DFT results

Calculations on Co substituting for Pd (next to 2 Au and 10 Pd) in Pd7Au in Fm-3m (14.3% Co) with DFT (r2SCAN) yield a largest spin moment on one atom of 2.402 μB.

With DFT (r2SCAN), we obtain for Al$_{3}$Pt$_{2}$Y in P$\bar{3}$m1 (remark: doubtful) a density of states within about 0.4 eV of the Fermi level of 0.353 states/eV per atom.

Calculations on Mn2CoPtNi2Al2 in P-4m2 with DFT-PBEsol yield a lattice constant a of 3.875 Å and a lattice constant c of 6.506 Å.

With DFT (r2SCAN), we obtain for the (11-20) surface of SrAuP in P63/mmc (8.6 Å film) a mean distance to the nearest neighbour of 2.633 Å, a distance between the film's outermost nuclei of 6.662 Å and a shortest distance between two atoms of 2.376 Å.

With HISS, we obtain for Ni$_{3}$Ir (110) in P4/mmm (7.3 Å film) a calculated band gap of 0.00 eV.

Calculations on AuPd$_{9}$Mg$_{2}$ in P4/mmm with MS0 yield a density of states within about 0.4 eV of the Fermi level of 0.837 states/eV per atom.

Calculations on substitutional silver on the cadmium site in Hg$_{3}$CdSTe$_{3}$ in Pmm2 (1 in 4) with DFT (LDA) (remark: doubtful: it includes the strain energy of another functional's geometry) yield a substitution energy of 1.18 eV.

With hybrid DFT (HSE06), we obtain for Pb substituting for Ag (site 1 of 2) in Ag2CuAsS4 in I-4 (1 in 8) (remark: doubtful) a calculated widest gap near the Fermi level of 1.038 eV.

With DFT-PBEsol, we obtain for a neutral vacancy on the vanadium sublattice (site 1 of 2) in V$_{2}$Ta$_{4}$C$_{3}$ in P3m1 (36-atom cell) a density of states within about 0.4 eV of the Fermi level of 0.498 states/eV per atom.

With DFT (r2SCAN), we obtain for a neutral scandium antisite on the lanthanum site in Cu$_{4}$ScLa in P6/mmm (24-atom cell) a density of states within about 0.4 eV of the Fermi level of 0.688 states/eV per atom.

Calculations on TaVAl6 in P4/mmm with DFT-PBEsol yield a density of states within about 0.4 eV of the Fermi level of 0.245 states/eV per atom.

Calculations on Nb$_{4}$N$_{5}$ (100) in I4/m (13.7 Å film) with PET-OMAD-S (machine-learned potential) yield a surface energy of 1.89 J/m2.